Crystal	Space group	System	Theory	Result
2H-silicon carbide	P63mc	(11-20) in-plane biaxial strain of +2.4%	GFN1-xTB (tight binding)	E_strained − E_unstrained 18.09 meV per atom; ⟨σ∥⟩ (tension positive) 10.37 GPa
FePSe	Pmn21	-	r2SCAN+rVV10	magnetization M 0.3 μB per atom